Cd6S2SeTe3 (Cm)
functional: PET-OMAD-S+D3(BJ) (machine-learned potential)
lowest optical phonon at the zone centre (negative if imaginary): 22.68 cm⁻¹

Na2NiH4 (sodium nickel hydride) (I4/mmm)
functional: PET-OMat-S (machine-learned potential)
lowest optical phonon at the zone centre (negative if imaginary): 169.3 cm⁻¹

Gd-Cu-In compound Gd2Cu2In (P4/mbm)
functional: MACE-MPA-0 (machine-learned potential)
lowest optical phonon at the zone centre (negative if imaginary): 55.96 cm⁻¹

HfCuSi (P63/mmc)
functional: HSE06
lowest optical phonon at the zone centre (negative if imaginary): 106.8 cm⁻¹

Ti-Cu compound Ti3Cu (Pm-3m)
functional: PBEsol
lowest optical phonon at the zone centre (negative if imaginary): 149.9 cm⁻¹

Hf-Au-Zn compound HfAu4Zn (C2/m)
functional: MACE-MPA-0 (machine-learned potential)
lowest optical phonon at the zone centre (negative if imaginary): 58.82 cm⁻¹

Ga2TeS (R3m)
functional: PET-MAD-S 1.6+D3(BJ) (machine-learned potential)
lowest optical phonon at the zone centre (negative if imaginary): 60.79 cm⁻¹

ZrIr3B (Pm-3m)
functional: PET-OMat-S (machine-learned potential)
lowest optical phonon at the zone centre (negative if imaginary): 60.27 cm⁻¹